Computed values

| compound | case | method | remark | result |
|---|---|---|---|---|
| clean Ru(0001) | tricarbonyl(2,3-dimethylbutadiene)ruthenium adsorbed on a full inhibitor layer of butanal (bound by butanal → C4H7O* + ½ H2; 3.8 per nm²), less one molecule per cell,, surface cell area 1.57 nm² | transition-state theory on r²SCAN+rVV10 | not checked against measurements; it binds more strongly between the inhibitors; with estimated vibrations | Arrhenius activation energy for molecular desorption (250 °C) 1.18 eV; log10 of the prefactor of molecular desorption in s⁻¹ at 250 °C 19.8; log10(k_des/s⁻¹) for molecular desorption at 150 °C 5.7; log10(k_des/s⁻¹) for molecular desorption at 250 °C 8.4; log10(k_des/s⁻¹) for molecular desorption at 350 °C 10.2 |
| amorphous SiO2 surface with an OH density of 4.1 nm⁻² | bis(ethylbenzene)molybdenum adsorbed on a full inhibitor layer of trimethoxy(propyl)silane (bound by Si(nPr)(OMe)3 + H* → SiC5H13O2* + CH4O; 2.8 per nm²), less one molecule per cell,, surface cell area 1.45 nm² | transition-state theory on r²SCAN+rVV10 | not checked against measurements; one patch of a glass that a learned potential made; the slab has a lower form; with estimated vibrations | Arrhenius activation energy for molecular desorption (250 °C) 0.80 eV; log10 of the prefactor of molecular desorption in s⁻¹ at 250 °C 18.4; log10(k_des/s⁻¹) for molecular desorption at 150 °C 8.9; log10(k_des/s⁻¹) for molecular desorption at 250 °C 10.7; log10(k_des/s⁻¹) for molecular desorption at 350 °C 12.0 |
| amorphous HfO2 surface with an OH density of 6.7 nm⁻² | H2O adsorbed on a full inhibitor layer of butanethiol (bound by BuSH + OH* → C4H9S* + H2O; 3.3 per nm²), surface cell area 1.19 nm² | transition-state theory on r²SCAN+rVV10 | this method missed its lab check on layers' densities and losses; one patch of a glass that a learned potential made | Arrhenius activation energy for molecular desorption (250 °C) 0.60 eV; log10 of the prefactor of molecular desorption in s⁻¹ at 250 °C 16.1; log10(k_des/s⁻¹) for molecular desorption at 150 °C 9.0; log10(k_des/s⁻¹) for molecular desorption at 250 °C 10.4; log10(k_des/s⁻¹) for molecular desorption at 350 °C 11.3; log10(k_des/s⁻¹) for molecular desorption at 450 °C 12.0 |
| amorphous Si3N4, surface groups: 4.3 NH2/nm² + 4.3 NH/nm² | HfCl4 adsorbed on a full inhibitor layer of butyltrihydroxysilane (bound by Si(nBu)(OH)3 + NH2* → SiC4H11O3* + NH3; 3.4 per nm²), less one molecule per cell,, surface cell area 1.16 nm² | transition-state theory on optB88-vdW//r²SCAN+rVV10 | not checked against measurements; one patch of a glass that a learned potential made; the reference layer relaxed to a lower form; the slab has a lower form; with estimated vibrations | Arrhenius activation energy for molecular desorption (250 °C) 1.74 eV; log10(k_des/s⁻¹) for molecular desorption at 150 °C -1.9; log10(k_des/s⁻¹) for molecular desorption at 250 °C 2.0; log10(k_des/s⁻¹) for molecular desorption at 350 °C 4.7 |
| clean W(110) | MoCl5 adsorbed on a full inhibitor layer of pentanenitrile (bound by BuCN → C5H8N* + ½ H2; 2.7 per nm²), less one molecule per cell,, surface cell area 1.48 nm² | transition-state theory on rev-vdW-DF2//r²SCAN+rVV10 | not checked against measurements; its electronic state is in doubt; with estimated vibrations | Arrhenius activation energy for molecular desorption (400 °C) 4.28 eV; log10(k_des/s⁻¹) for molecular desorption at 250 °C -22.6; log10(k_des/s⁻¹) for molecular desorption at 400 °C -13.4; log10(k_des/s⁻¹) for molecular desorption at 550 °C -7.5 |
| amorphous Al2O3 surface with an OH density of 7.2 nm⁻² | MoO2Cl2 adsorbed on a full inhibitor layer of (dimethylamino)trimethylsilane (bound by SiMe3(NMe2) + H* → SiC3H9* + C2H7N; 2.7 per nm²), less one molecule per cell,, surface cell area 1.11 nm² | transition-state theory on rev-vdW-DF2//r²SCAN+rVV10 | not checked against measurements; one patch of a glass that a learned potential made; the slab has a lower form; with estimated vibrations | Arrhenius activation energy for molecular desorption (400 °C) 1.25 eV; log10(k_des/s⁻¹) for molecular desorption at 250 °C 5.3; log10(k_des/s⁻¹) for molecular desorption at 400 °C 8.0; log10(k_des/s⁻¹) for molecular desorption at 550 °C 9.7 |
| amorphous TiO2 with 4.1 OH per nm² | aniline adsorbed, 1.46 nm² cell | transition-state theory on rev-vdW-DF2//r²SCAN+rVV10 | not checked against measurements; one patch of a glass that a learned potential made | Arrhenius activation energy for molecular desorption (250 °C) 0.99 eV; log10(k_des/s⁻¹) for molecular desorption at 150 °C 6.1; log10(k_des/s⁻¹) for molecular desorption at 250 °C 8.4; log10(k_des/s⁻¹) for molecular desorption at 350 °C 9.9; log10(k_des/s⁻¹) for molecular desorption at 450 °C 11.0 |
| O-terminated TiN(111) with 1 ML O on the sites of the next N layer and H on 1/3 of the O atoms | tricarbonyl(cycloheptatriene)molybdenum adsorbed, surface cell area 0.93 nm² | transition-state theory on rev-vdW-DF2//r²SCAN+rVV10 | not checked against measurements | Arrhenius activation energy for molecular desorption (250 °C) 0.72 eV; log10(k_des/s⁻¹) for molecular desorption at 150 °C 9.7; log10(k_des/s⁻¹) for molecular desorption at 250 °C 11.4; log10(k_des/s⁻¹) for molecular desorption at 350 °C 12.5 |